## InGaZnO4 in the amorphous phase, Zn atom (neighbours O at 1.91, 1.99, 2.04 and 2.13 Å; nearest metal Ga at 2.91 Å; 2.12 Å from the defect) at an O vacancy (charge +2; the missing O was bonded to 2 In and 2 Zn; nearest metals Zn at 2.1 Å, In at 2.3 Å, In at 2.4 Å, Zn at 2.6 Å and Ga at 3.2 Å)
r2SCAN results
remark: such values missed their lab check; a learned potential made the glass; the sign means little, as η is near 1
QCC C_Q for Zn-67: 24.8 MHz
quadrupole asymmetry parameter η: 0.92